DFT results

Within HSE06, PRbS3 in Immm is found to have an average volume per atom of 29.9 Å3/atom.
Al3Co2 in P-3m1 was studied in r2SCAN, where its average volume per atom equals 13.3 Å3/atom.